First-principles data

At the r2SCAN level, the neutral V_In defect in In2Mg5 (Ibam) (In-rich) shows a formation energy of 1.4 eV.